DFT results

1. AuCu5 (P-62m): r2SCAN-L (remark: doubtful: it includes the strain energy of another functional's geometry) ΔHf 0.01 eV atom⁻¹
2. Al6C3N2 (R-3m), Bi dopant on an Al site (next to 3 C), site fraction 1/18: DFT (LDA) (remark: doubtful: it includes the strain energy of another functional's geometry) substitution energy E_sub 6.59 eV
3. Zr2NiGeSi (C2/m, No. 12): DFT-PBEsol ΔHf -0.96 eV atom⁻¹
4. Ta2NbWCo8 (P3m1), neutral W-on-Ta antisite (next to 12 Co, 3 Ta and 1 W), 36-atom cell, from the pure elements: PET-OMat-S (machine-learned potential) formation energy E_f 0.69 eV
5. GeTe (germanium(II) telluride) (P4/m, No. 83), (001)-oriented surface, 9.9 Å film: vdW-DF3-opt2 E_vac − E_VBM 5.04 eV
6. MnAlSi(010) surface (Pnma, No. 62), 7.6 Å film: DFT-PBEsol (remark: doubtful) total magnetic moment per atom 0.36 Bohr magnetons per atom
7. SnTiNb2S8, V_S^{×} defect (site 7 of 8) in a sheet, 36-atom cell, from the pure elements: DFT-HSE06 (remark: doubtful: it includes the strain energy of another functional's geometry) formation energy E_f 1.19 eV
8. Co7Pt (Fm-3m, No. 225): DFT-r2SCAN length of lattice vector a 7.181 Å
9. CsAgCl2 (P4/nmm, No. 129), V_Ag^{×} defect, 32-atom cell: DFT-r2SCAN (remark: doubtful: the moment doesn't fit the electron count, so bands are partly filled on this k-mesh) total magnetization of the cell 0.501 μB, maximum site-projected spin moment 0.067 μB
10. Ti3Ta4VC4 (P3m1, No. 156), Hf_Ti defect (site 1 of 3), 1 in 12: DFT-r2SCAN substitution energy E_sub 0.13 eV
11. TeAsCl, neutral Te vacancy in a sheet, 36-atom cell: DFT-PBEsol calculated largest spacing between adjacent energy levels near the Fermi level 1.224 eV, calculated energy separation between the highest filled and lowest empty states 1.224 eV
12. Ba2BiI (R-3m, No. 166): DFT-PBEsol ΔHf -1.42 eV atom⁻¹
13. In2Ge2O7 (indium digermanate) (Fd-3m, No. 227), Cu_Ge defect, 1 in 8: SCAN0 (remark: doubtful) calculated largest spacing between adjacent energy levels near the Fermi level 1.953 eV; vs lab value: undoped In2Ge2O7 (C2/m): band gap 4.43 eV
14. Ti6Ga2P (P-62m, No. 189), Ge_Ga defect, 1 in 6: DFT-HSE06 DOS within ~0.4 eV of EF 0.538 states/eV per atom
15. Heusler NbRu2Al, Ti_Al defect, 1 in 8: DFT-r2SCAN substitution energy E_sub 0.79 eV
16. Cu5Al2Si (I4/mmm, No. 139): DFT-HSE06 (remark: doubtful: it includes the strain energy of another functional's geometry) ΔHf -0.08 eV atom⁻¹